| formula | space group | method | modulus of rigidity [GPa] | elastic modulus [GPa] |
|---|---|---|---|---|
| Ba2SrSb2 | P21/c | r²SCAN+rVV10 | 8 | 22 |